DFT results

Within r2SCAN+rVV10, SnO(CO3) [Amm2, no. 38] is found to have a cell volume per atom of 9.6 Å³ per atom.

Within DFT-HSE06, jeppeite (K2Ti6O13) is found to have a computed E_gap of 4.54 eV. In the lab, K2Ti6O13 (C2/m) shows a band gap of 3.5 eV (powder).

Within r2SCAN+D4, averaged at 300 K, α-GeSe is found to have a direction-averaged hole mass of 1.01 mₑ.

CaPdN [P4/nmm, no. 129] was studied in r2SCAN+rVV10, where its transport spin polarization (negative if minority spins dominate) equals -97 %, its √⟨v_F²⟩ equals 1.93 10⁵ m/s, its smallest unscreened plasma frequency for any polarisation direction equals 2.18 eV, its resistivity scaling figure of merit ρ0 × λ equals 22.4 10⁻¹⁶ Ω m², its (ρλ)_min (best transport axis) equals 21.8 10⁻¹⁶ Ω m² and its ρλ figure of merit along the least favorable axis equals 22.7 10⁻¹⁶ Ω m².